Simulation summary

The (N_O–Ga_Si) defect complex in alpha-quartz silica (No. 154) (charge 0, spin 1, about C1 symmetry, nucleus: O with 2 Si at 1.59 to 1.63 Å, 2.7 Å from the atom with the most spin) was studied in PBEsol on HSE06 geometries, where its isotropic ¹⁷O hyperfine coupling a equals -3.27 MHz, its axial ¹⁷O hyperfine coupling b (A∥ = a + 2b) equals -1.54 MHz, its quadrupole coupling eQVzz/h of ¹⁷O equals -4.74 MHz and its net spin on the atom (in its Voronoi cell) equals 0.022 electrons.